Ru(cymene) adsorbed on Ru(0001) (cymene: p-cymene) was studied in rev-vdW-DF2, where its shortest bond from adsorbate Ru to surface Ru equals 2.47 Å, its longest Ru-C bond length within the adsorbate equals 2.33 Å and its longest C-C bond length within the adsorbate equals 1.54 Å.